Computed values

1. amorphous SiO2 film surface with an areal OH density of 4.1/nm², reaction O-H* + Ru(tmm)(CO)3 → O-Ru(CO)3(tmm·H)* (Ru(tmm)(CO)3 = tricarbonyl(trimethylenemethane)ruthenium) at a full inhibitor layer of octylphosphonic acid (bound by OctPO3H2 + OH* → PC8H18O3* + H2O; 4.1 per nm²), less one molecule per cell,, 1.45 nm² surface unit cell, gas-phase pressure of 10 Pa: transition-state theory on r2SCAN+rVV10 (remark: not checked against measurements; an unconfirmed saddle; one patch of a glass that a learned potential made; the product can fall back, so it assumes a further step that takes 1 s; the reference layer relaxed to a lower form; the slab has a lower form; with estimated vibrations) log10(r_net / s⁻¹) per site at 150 °C, competing reactions neglected -25.3, log10(r_net / s⁻¹) per site at 250 °C, competing reactions neglected -23.2, log10(r_net / s⁻¹) per site at 350 °C, competing reactions neglected -21.8
2. OH-terminated a-MoO3 (4.1 OH/nm²) as a model for molybdenum native oxide, reaction MoCl5 → MoCl4* + Cl* at a full inhibitor layer of (dimethylamino)trimethylsilane (bound by SiMe3(NMe2) + H* → SiC3H9* + C2H7N; 2.7 per nm²), 1.46 nm² surface unit cell, gas-phase pressure of 10 Pa: transition-state theory on HSE06-D3(BJ)//r2SCAN+rVV10 (remark: not checked against measurements; a product has no bond to the surface, and might desorb; an electron may have moved between the precursor and the surface; from a constrained structure, not a true saddle; its electronic state is in doubt; may be too low, as electrons probably enter the slab's coarsely sampled conduction band; one patch of a glass that a learned potential made; the product can fall back, so it assumes a further step that takes 1 s; with estimated vibrations) log10(r_net / s⁻¹) per site at 250 °C, competing reactions neglected -8.5, log10(r_net / s⁻¹) per site at 400 °C, competing reactions neglected -9.7, log10(r_net / s⁻¹) per site at 550 °C, competing reactions neglected -10.3
3. amorphous WO3 with 4.1 OH per nm² (a model of tungsten's native oxide), reaction O-H* + HfCl4 → O-HfCl3* + HCl at a full inhibitor layer of butylphosphonic acid (bound by BuPO3H2 + OH* → PC4H10O3* + H2O; 1.4 per nm²), 1.46 nm² cell, gas at 10 Pa: transition-state theory on HSE06-D3(BJ)//r2SCAN+rVV10 (remark: not checked against measurements; one patch of a glass that a learned potential made; with estimated vibrations) log10(r_net / s⁻¹) per site at 150 °C, competing reactions neglected 3.8, log10(r_net / s⁻¹) per site at 250 °C, competing reactions neglected 3.9, log10(r_net / s⁻¹) per site at 350 °C, competing reactions neglected 3.4
4. Si(100)-2×1 fully covered by H–Si–Si–NH2 dimers with the same orientation along the row, reaction [C4H9S]* + Ru(tmm)(CO)3 → [C4H9S]Ru(tmm)(CO)2* + CO (Ru(tmm)(CO)3 = tricarbonyl(trimethylenemethane)ruthenium) at a full inhibitor layer of butanethiol (bound by BuSH + NH2* → C4H9S* + NH3; 3.4 per nm²), less one molecule per cell,, 1.18 nm² surface unit cell, gas-phase pressure of 10 Pa: transition-state theory on rev-vdW-DF2//r2SCAN+rVV10 (remark: not checked against measurements; an unconfirmed saddle; the separated products may be too high; with estimated vibrations) log10(r_net / s⁻¹) per site at 150 °C, competing reactions neglected -16.4, log10(r_net / s⁻¹) per site at 250 °C, competing reactions neglected -13.3, log10(r_net / s⁻¹) per site at 350 °C, competing reactions neglected -11.1